Simulation summary

When SiC (silicon carbide) [P-6m2] is calculated with GGA-PBE, the D(E) averaged from about 0.2 eV below to about 0.2 eV above EF is 0.285 states/eV per atom, the mean Fermi velocity ⟨vF⟩ is 10.78 10⁵ m/s and the energy per atom referenced to form 1 in space group P63mc is 1305 meV/atom.
When Ti2WNiSi4 [Pm] is calculated with GGA-PBE, the D(E) averaged from about 0.2 eV below to about 0.2 eV above EF is 0.474 states/eV per atom.